DFT results

| crystal | symmetry | theory | ΔEf [eV/atom] |
|---|---|---|---|
| NaIn₃Cr₂Cl₉ | #12 | r2SCAN+U+rVV10 | -1.28 |
| Pu(BF₄)₃ | #176 | r2SCAN | -3.34 |
| Zr₃NbC₂N₂ | #166 | r2SCAN | -1.41 |
| Y₄Ga₂O₉ | #60 | r2SCAN | -3.25 |
| AlV2Se4 | Fd-3m | r2SCAN | -1.00 |
| Hf₂CuIn | #123 | r2SCAN | -0.16 |
| BaPt₂Ga₃ | #63 | r2SCAN | -0.79 |
| CsCaTaS₄ | #11 | r2SCAN+rVV10 | -1.65 |